At the LDA level, tetragonal copper mercury iodide (uniaxially strained by -3% along [001]) shows a strain energy per atom of 1.489 meV/atom and an applied uniaxial stress (σ > 0 for tension) of -0.503 GPa.